First-principles data

Q: What does harmonic transition-state theory on RPBE//rev-vdW-DF2 give for the reaction Ru(EtCp)(dmpd)* → Ru(CH3C(CH)CHC(CH2)CH3)(EtCp)* + H* on Ru(0001) (dmpd: 2,4-dimethylpentadienyl) (remark: an adsorbed state has a lower form, perhaps behind a barrier; the reactant is unbound in this method, so this means little)?
A: The log10 of the forward rate constant in s⁻¹ (200 °C) is 3.4, the log10 of the forward rate constant in s⁻¹ (300 °C) is 5.1 and the log10 of the forward rate constant in s⁻¹ (400 °C) is 6.3.

Q: What does harmonic transition-state theory on RPBE//rev-vdW-DF2 give for the loss of one Br atom from adsorbed MoO₂Br₂ to the Mo(110) surface, leaving MoO₂Br* and Br*, at a zinc precoverage of 14.3 atoms per nm² (A = 1.12 nm²) (remark: the barrier may be far too high, as the path may not begin at the reactant's lowest pose; DFT didn't follow the whole path; may be too fast, as any rise to the separated fragments isn't counted)?
A: The log10 of the forward rate constant in s⁻¹ (200 °C) is 10.0, the log10 of the forward rate constant in s⁻¹ (300 °C) is 10.5, the log10 of the forward rate constant in s⁻¹ (400 °C) is 10.8 and the log10 of the reaction probability per collision from the gas (300 °C) is -7.8.

Q: What does harmonic transition-state theory on RPBE//rev-vdW-DF2 give for the reaction RhF6* + Si* → RhF5* + SiF* on Rh(111)?
A: The log10 of the forward rate constant in s⁻¹ (200 °C, per site at unit coverages) is 11.3, the log10 of the forward rate constant in s⁻¹ (300 °C, per site at unit coverages) is 11.5, the log10 of the forward rate constant in s⁻¹ (400 °C, per site at unit coverages) is 11.6 and the log10 of the backward rate constant in s⁻¹ (300 °C, per site at unit coverages) is -11.5.